First-principles data

We ran PBEsol on LiAlS2 (lithium aluminum disulfide) [I-42d] and found that its B0 is 48 GPa.
When TaWN2 [P-6m2] (-1.2% biaxial strain in the (0001) plane) is calculated with PBEsol (remark: without LO-TO splitting), the highest phonon wavenumber at q = 0 (without LO–TO splitting) is 562 1/cm.
We ran PET-OMat-S (machine-learned potential) on CuMgSe4Zn2 [I-42m] and found that its formation enthalpy is -0.6 eV atom⁻¹.
We ran r2SCAN on KGaPbS4 [I-4] and found that its B0 is 19 GPa.
When Ga2N8Sc3Y3 [R3m] is calculated with HSE06, the mass density is 5.661 g/cm³, the mean nearest-neighbour distance is 2.270 angstrom, the length of lattice vector a is 3.255 angstrom, the cell length c is 62.62 angstrom and the avg. NN distance at the Ga site (6 neighbors) is 2.210 angstrom.
We ran LDA on Cu7Pt5 [Cmmm] (remark: doubtful: it includes the strain energy of another functional's geometry) and found that its formation enthalpy is -0.1 eV atom⁻¹.
When As3N5 [C2/c] is calculated with PBEsol, the aggregate shear-wave velocity VS is 3.331 km/s and the θD^el is 443.9 K.
When CuNi4Pt4 [I4/mmm] (+3% equibiaxial strain in (110)) is calculated with PBEsol, the density of states within about 0.2 eV of the Fermi energy is 1.691 states/eV per atom, the spin polarization P close to the Fermi level is -53.51 %, the maximum atom-resolved spin moment is 0.628 Bohr magnetons, the energy difference ΔE with respect to the unstrained lattice is 14.44 meV per atom and the mean biaxial stress (tension positive) is 5.427 GPa.
We ran HSE06+D3(BJ) on C6H16Al2Cl4N2 [P-1] and found that its cell volume per atom is 11 A^3/atom.
We ran LDA on Al3GaGe4Se4 [R-3m] and found that its hole conductivity effective mass (directional harmonic mean) is 0.201 m_e and its ΔE relative to the Pm configuration is -0.694 meV per atom.
When CdPd7 [Fm-3m] is calculated with PET-MAD-S 1.6 (machine-learned potential), the B0 is 159 GPa.
When NiZr3 [Pm-3n] is calculated with PBEsol, the density of states within about 0.2 eV of the Fermi energy is 1.315 states/eV per atom.